First-principles data

formula & case & method & remark & FS segregation energy with the solute in its most stable site on either fracture surface, substitutional site in bulk Cu as zero (negative = bound) [eV] \\
\hline
silicon at the Σ13 (320)[001] symmetric tilt boundary of face-centered cubic Cu & one solute atom per 0.69 nm² & r2SCAN & not checked against measurements & -0.46 \\